[r2SCAN] A15 Cr, Zr as a dilute alloying solute: Zr_Cr defect relaxation volume ΔV_rel = 9.9 Å^3